DFT results

Within GGA-PBEsol, rhombohedral Ti4CN3 (space group R-3m) (-1.5% biaxial strain in the (0001) plane) is found to have a lattice constant a of 2.943 Å, a lattice constant c of 29.61 Å, a density of 5.505 g/cm³, a mean distance to the nearest neighbour of 2.093 Å, a shortest distance from N to its first shell of neighbours of 2.088 Å and a longest distance from N to its first shell of neighbours of 2.120 Å.
monoclinic ordered Cd0.5Zn0.5Ga2O4 (space group C2/m) was studied in r2SCAN+D3(BJ), where its calculated band gap equals 1.28 eV.
Within LDA, orthorhombic ordered PtGe0.5Si0.5 (space group Pmn21) is found to have a formation energy of -0.57 eV per atom.
Ir11Ni (space group P-6m2) (at 4 GPa) was studied in PET-OMAD-S (machine-learned potential), where its volume equals 13.6 Å³ per atom.